With r2SCAN+rVV10, we obtain for La5Te5S (C2/m) a normalized first moment of the occupied Te 5p projected density of states about EF of -3.30 eV, a n(S 3p) per atom summed over filled states of 4.6 and a normalized first moment of the occupied S 3p projected density of states about EF of -4.52 eV.
With r2SCAN+rVV10, we obtain for Ba4LaSe5 (I4/mmm) a normalized first moment of the occupied Se 4p projected density of states about EF of -3.56 eV.
Calculations on CaHfAsP (R3m) with r²SCAN yield a normalized first moment of the occupied P 3p projected density of states about EF of -2.75 eV.
Calculations on La8Ge3PTe4 (R-3m) with r2SCAN+rVV10 yield a normalized first moment of the occupied Ge 4p projected density of states about EF of -1.17 eV, a n(P 3p) per atom summed over filled states of 3.9, a normalized first moment of the occupied P 3p projected density of states about EF of -2.36 eV, a n(Te 5s) per atom summed over filled states of 1.6, a normalized first moment of the occupied Te 5s projected density of states about EF of -11.60 eV and a n(Te 5p) per atom summed over filled states of 4.5.
Calculations on CuAsS (R-3m) with r2SCAN+rVV10 yield a normalized first moment of the occupied S 3p projected density of states about EF of -3.64 eV.
With r²SCAN, we obtain for CuInS2 (P3m1) a normalized first moment of the occupied S 3p projected density of states about EF of -4.73 eV.
With r2SCAN+rVV10, we obtain for Ba2CaLaS4 (P2/m) a normalized first moment of the occupied S 3p projected density of states about EF of -4.05 eV.
Calculations on AgSn3Te4 (I4/mmm) with r2SCAN+rVV10 yield a normalized first moment of the occupied Te 5s projected density of states about EF of -11.35 eV, a n(Te 5p) per atom summed over filled states of 4.4 and a normalized first moment of the occupied Te 5p projected density of states about EF of -2.87 eV.
With r²SCAN, we obtain for HfNb3C2As2 (P3m1) a normalized first moment of the occupied As 4s projected density of states about EF of -11.87 eV, a n(As 4p) per atom summed over filled states of 3.6 and a normalized first moment of the occupied As 4p projected density of states about EF of -3.92 eV.
With r2SCAN+rVV10, we obtain for Ba3ScTe5 (P63/mcm) a normalized first moment of the occupied Te 5p projected density of states about EF of -2.57 eV.
Calculations on SrSnAs (P4/nmm) with r2SCAN+rVV10 yield a normalized first moment of the occupied As 4p projected density of states about EF of -1.95 eV.
Calculations on Pd2GaTe3 (P-3m1) with r2SCAN+rVV10 yield a normalized first moment of the occupied Te 5s projected density of states about EF of -11.77 eV, a n(Te 5p) per atom summed over filled states of 4.1 and a normalized first moment of the occupied Te 5p projected density of states about EF of -3.50 eV.